First-principles data

Crystal, Case, Theory, Remark, Result
"Si(111), with one Cl on each top Si atom", "etch step F2(g) → F (on its neighbour Si) + F (on the site's own Si), with the surface's Si-Si and Si-Si (the named bond) parted, and Si-Cl formed (the first reaction of F2 near the Si-Si back bond of (*Si)2SiCl2; once the site has reacted with 1 Cl2), 1.15 nm² cell", r2SCAN+rVV10, an adsorbed atom starts beneath the surface; includes the strain of a crowded layer, zero-point energy correction to the pre-reaction adsorption energy 0.01 eV; ZPE correction to the reaction energy (separated reactants → product) 0.07 eV
association complex formed by Sc(CH3)2Cl and Al(CH3)3 in the gas phase before they exchange ligands to yield Sc(CH3)3 and Al(CH3)2Cl, singlet, r2SCAN-D4//ωB97X-D3(BJ), not checked against measurements, enthalpy relative to the separated reactants at 298 K -182.8 kJ/mol